Simulation summary

Y₂PbSnO₆ (yttrium lead tin oxide) (R32) by optB88-vdW => mean atomic volume 16 A^3/atom